Ta$_{2}$NbSi$_{6}$ in C222, Al$_\text{Si}$ center (next to 3 Nb, 9 Si and 2 Ta), 16.7% Al substitution | PBEsol | mean density of states in a window of roughly ±0.4 eV centred on E$_{F}$ 0.262 states/eV per atom
AgAl5 in C2/m | MACE-MPA-0 (machine-learned potential) | formation enthalpy 0.00 eV/atom
Zn4SeS3 in Cm | PBE | unit cell dimension a 6.748 Å | b-axis lattice constant 3.898 Å | unit cell dimension c 12.93 Å | mass density 4.329 g/cm³ | mean nearest-neighbour distance 2.367 Å | average nearest-neighbor distance around S (CN = 4) 2.369 Å
Si$_{2}$CGe in Pmm2 | PBEsol | mean density of states in a window of roughly ±0.4 eV centred on E$_{F}$ 0.126 states/eV per atom